{"formula": "α-quartz SiO₂(0001), 9.7 geminal silanols/nm², after OH → Cl exchange of 6.3 per nm²", "case": "one impact of a neutral 25 eV Ar atom, incident along the normal, aimed at a point 0.1 Å from the highest Si atom, on a line that passes 1.97 Å from Cl 2.7 Å above the top and 1.32 Å from H 1.7 Å above the top, slab at 0 K, at the moment of the greatest force on the projectile", "xc": "r2SCAN", "remark": "not checked against measurements; one trajectory, not a mean", "potential energy (relative to the slab at rest and the projectile far away) [eV]": 11.56}
{"formula": "an O vacancy with added 2 H near the interface of HfO2 on Si(001)", "case": "1.1 Å into the amorphous HfO2 from interface 1, the upper (001) face of Si against HfO2", "xc": "HISS", "remark": "one site in one model; the same calculation in HSE06 missed its lab check", "transition level above valence band of Si (+2/0) [eV]": 1.19}